DFT results

compound	case	functional	atomic spin population (Voronoi partitioning) [electrons]
diamond cubic Si	(In$_{\mathrm{Si}}$ + V$_{\mathrm{Si}}$) complex, charge -2, spin 1/2, about C2h symmetry, nucleus: Si with 3 Si at 2.34 to 2.39 Å and 1 In at 2.83 Å, with the most spin, mean of 4 alike	PBEsol on HSE06 geometries	0.111
zinc blende SiGe	(V$_{\mathrm{Ge}}$ + V$_{\mathrm{Si}}$) complex, an ordered alloy, charge -2, spin 1, about Cs symmetry, nucleus: Ge with 4 Si at 2.40 to 2.43 Å, 4.06 Å from the atom with the most spin, mean of 2 alike	DD-PBE0 on HSE06 geometries	0.031